monoclinic HfO2 (P21/c), Ba on Hf's site next to N on O's site by PBE0 (remark: the host may rearrange around Ba_Hf–N_O(+3)) -> ε(3+/2+) − Ev 1.63 eV
α-trisilicon tetranitride, Sb-for-Si substitution (SbSi), 6c site (0.08, 0.51, 0), most favorable growth conditions for this defect by r2SCAN with HSE06 band edges -> defect formation energy at mid-gap 4.98 eV